Simulation summary

| Compound | Space group | Case | Method | Theoretical electronic band gap [eV] | lab value |
|---|---|---|---|---|---|
| Bi2Te3-type In2Te3 | R-3m | +2.4% [0001] uniaxial strain, lateral dimensions fixed | HSE06+D3(BJ) | 0.00 | unstrained In2Te3 (F-43m): band gap 1.0 eV (298 K) |
| SrCaTi2N4 (strontium calcium titanium nitride) | P4mm | - | HSE06 | 1.90 | - |
| Ba5Ga intermetallic | P4/mmm | - | rev-vdW-DF2 | 0.00 | - |
| Nb2WSi6 (niobium tungsten silicide) | C222 | - | HSE06 | 0.00 | - |
| In3GaSbAs3 | R3m | - | LC-ωPBE+SOC | 4.73 | - |
| GaAl3B2P6 | P3m1 | - | HSE06 | 1.60 | - |
| Cd4HgSeTe4 | I-4 | - | r2SCAN0+SOC | 1.78 | - |
| ZrAgAl intermetallic | P-6m2 | - | LAK | 0.00 | - |
| ZrTiS2Se2 | P3m1 | - | HSE06 | 0.82 | - |
| PdCuZn2 intermetallic | Fm-3m | - | HSE06 | 0.00 | - |
| BaGeF6 | R-3m | - | HSE06 | 8.51 | - |
| WNi2 intermetallic | Immm | - | vdW-DF-C09 | 0.00 | - |
| BaSr3Co2Pd2N2 | Fmmm | under biaxial strain of -0.5% in the (010) plane | SCAN+rVV10 | 0.00 | - |
| Sc2Si3Ge | R-3m | lattice fixed to that of Sc2Al3Ge | HSE06 | 0.00 | - |
| HgGa2S2Se2 | C2 | +4.5% shear strain between [100] and [010] | HSE06 | 2.12 | - |
| Ti6InGe (titanium indium germanide) | P-6m2 | - | WC | 0.00 | - |
| Cu2CdTiS2Te2 | Fmm2 | at 2 GPa | evGW0@r2SCAN | 0.94 | - |
| Cs4Br2IClF4 | Amm2 | - | PBEsol | 2.47 | - |
| V2Ru intermetallic | P-3m1 | - | r2SCAN+rVV10 | 0.00 | - |
| Sc3Ga2N5 (scandium gallium nitride) | C2/m | lattice fixed to that of Sc3In2N5 | PBEsol | 1.03 | - |
| AcY2Tl3Te6 | C2/m | - | HSE06 | 1.40 | - |
| TiBiTe2 | P-6m2 | - | r²SCAN | 0.00 | - |
| LaAlCO | R-3m | - | HSE06 | 0.99 | - |
| Sc3NiGa3Ge2 (scandium nickel gallium germanide) | P-62m | - | PBEsol+DMFT | 0.00 | - |
| SrCa5P3At3 | Cm | - | HSE06 | 2.50 | - |
| Al2B5N6P | R3m | under biaxial strain of -1.5% in the (0001) plane | HSE06 | 0.00 | - |
| rutile GeO2 | - | +2% [001] uniaxial strain, lateral dimensions fixed | LDA | 1.03 | unstrained GeO2 (rutile, P42/mnm): band gap 4.68 eV |
| AgGa3As2Te2 | P-4m2 | lattice fixed to that of AgAl3As2Te2 | HSE06 | 0.72 | - |
| CsK3AuCl3 | Pm-3m | -1.5% biaxial strain in the (111) plane | HSE06 | 4.47 | - |
| Al6N4PAs | P3m1 | - | MGGAC | 0.00 | - |
| CsMgBeI5 | P1 | - | DD-RSH-CAM | 6.21 | - |
| La2IrAg | P21/m | - | r²SCAN | 0.00 | - |